{"formula": "amorphous multicomponent oxide with In, Ga and Zn cations in a mole ratio of 2:3:1", "case": "O atom (bonded to 2 In and 2 Ga at 1.96 to 2.35 Å), quenched sample no. 3, free of defects", "xc": "LAK on r²SCAN geometries", "remark": "such values missed their lab check; a learned potential made the glass", "quadrupole coupling C_Q of ¹⁷O [MHz]": -3.64}
{"formula": "all-amorphous Al2O3-on-In3GaZn2O8 stack", "case": "In atom (bonded to 5 O at 2.06 to 2.34 Å; 5.3 Å from the defect's centre; 7.0 Å into the amorphous In3GaZn2O8 from the other interface) at an O vacancy with added N (charge +4; spin moment 1 μB; 6.9 Å into the amorphous In3GaZn2O8 from the interface) in a stack", "xc": "r²SCAN ΔSCF on HSE06 geometries", "remark": "atoms' shifts narrowly missed their lab check; one small model of the interface; the mean of any spin-split line; includes a wider rearrangement of the stack; an unsure alignment; atoms move off their sites", "core-level In 3d binding-energy shift (relative to the same atom without the defect) [eV]": 0.91}
{"formula": "Zr(CH3C(CH2)CH3)F3* → ZrF3* + CH3C(CH2)CH3* on the Al-terminated D0_23-ZrAl3(110) surface", "xc": "optB88-vdW//rev-vdW-DF2", "remark": "the same calculation in rev-vdW-DF2 missed its lab check", "activation barrier from the adsorbed reactant [eV]": 1.31}
{"formula": "amorphous multicomponent oxide with In, Ga and Zn cations in a mole ratio of 2:1:3", "case": "O atom (neighbours Zn at 1.92 Å (which has 4 O), Ga at 2.07 Å (5 O), Zn at 2.24 Å (5 O), In at 2.30 Å (5 O), In at 2.34 Å (5 O); 2.88 Å from the defect) at an O vacancy (charge +2; the missing O was bonded to 3 In and 1 Zn; nearest metals In at 2.3 Å, In at 2.3 Å, In at 2.4 Å, Zn at 2.8 Å and Zn at 3.3 Å), spectral broadening 1 eV, measured ZnO peak used as the energy calibration standard", "xc": "r²SCAN with a full core hole", "remark": "such values missed their lab check; a learned potential made the glass", "onset of the O K-edge absorption (where the cross-section reaches 0.25 Mb) [eV]": 531.65, "centroid of the O K-edge absorption (over 528 to 548 eV) [eV]": 538.57, "peak energy of the O K-edge absorption (1st of 4 peaks) [eV]": 533.1, "peak energy of the O K-edge absorption (2nd of 4 peaks) [eV]": 535.1, "peak energy of the O K-edge absorption (3rd of 4 peaks) [eV]": 540.0, "peak energy of the O K-edge absorption (4th of 4 peaks) [eV]": 547.3}
{"formula": "polar orthorhombic (Pca21) HfO2 with Gd on 6.25% of the cation sites and compensating vacancies on 1.56% of the O sites", "case": "clamped to the polar phase's (001) plane at -3% biaxial strain, in its own lowest orientation, one quasi-random Hf30Gd2O63 cell", "xc": "r²SCAN+rVV10", "remark": "not checked against measurements", "energy relative to the polar Pca21 film [meV per formula unit]": -63.1}
{"formula": "cubic O3Y2", "case": "Ge_Y–V_O, lowest-energy configuration for each charge state", "xc": "r2SCAN", "remark": "not checked against measurements", "lowest principal value of the elastic dipole (positive if it expands the crystal) (charge -1, Fermi level at the valence band top) [eV]": -2.2, "middle principal value of the elastic dipole (positive if it expands the crystal) (charge -1, Fermi level at the valence band top) [eV]": -0.4, "highest principal value of the elastic dipole (positive if it expands the crystal) (charge -1, Fermi level at the valence band top) [eV]": 8.9}
{"formula": "TaO(C2H3O2)(OH)4²⁻ ion in water solution", "case": "distorted octahedral, singlet, ligand bound by 1 carboxyl O; ligand, in any protonation state: acetate", "xc": "B3LYP-D4/C-PCM with no outer waters", "highest harmonic wavenumber [cm-1]": 3824}
{"formula": "Al(C2H5)2Cl adsorbed on CoAl(110) exposing both Al and Co atoms", "xc": "detailed balance with unit sticking on r²SCAN+rVV10//rev-vdW-DF2", "remark": "the same calculation in rev-vdW-DF2 missed its lab check on binding energies; the slab's lower magnetic state isn't used", "log10 of the desorption rate constant in s⁻¹ (300 °C)": 0.5}
{"formula": "formation of RuH(PH2)(CO)4 from Ru(CO)4 and PH3 by gas-phase oxidative addition", "xc": "ωB97M-V//ωB97X-D3(BJ)", "remark": "this method missed its lab check on transition metals' reaction enthalpies", "reaction enthalpy at 298 K [kJ/mol]": -128.5, "Gibbs energy of reaction at 100 °C and 1 bar [kJ/mol]": -71.4, "Gibbs energy of reaction at 200 °C and 1 bar [kJ/mol]": -56.2, "Gibbs energy of reaction at 300 °C and 1 bar [kJ/mol]": -41.2, "Gibbs energy of reaction at 400 °C and 1 bar [kJ/mol]": -26.4}
{"formula": "hydroxylated (0001) slab of wurtzite ZnO (bridging OH: 5.6 nm⁻²)", "case": "surface Zn atom (bonded to 4 O; 1.3 Å below the adsorbate-free surface's top heavy atom; one of 2 alike) beside intact adsorbed SiH2Cl2, adsorption density 0.92 nm⁻²", "xc": "r²SCAN+rVV10", "remark": "the slab has an unscreened polarization field; at best metastable, as a reacted form is lower; a bond of the surface opens", "shortest bond length Zn-O [Å]": 1.97, "longest bond length Zn-O [Å]": 2.01}
{"formula": "reaction of HfCl2I2 with HI to form HfClI3 and HCl in the gas phase", "xc": "ωB97M-V//ωB97X-D3(BJ)", "remark": "this method missed its lab check on activation energies", "activation enthalpy at 298 K (from separated reactants, singlet path) [kJ/mol]": 44.4}
{"formula": "first transition state in the aqueous oxidation of the Si-H bond of Si(OH)3-H by H2O2 with HCl", "case": "3 further explicit waters, etchant at 1 mol/L, its parts already together, multistep oxidation; at this point: Si-O forms and 2 H transfers", "xc": "B3LYP-D4/C-PCM", "Si-H distance (bond to the leaving group) [Å]": 1.467, "magnitude of the imaginary frequency [cm-1]": 314, "Si-O distance (forming bond) [Å]": 1.858, "angle between the forming bond and the bond to the leaving group [degrees]": 91}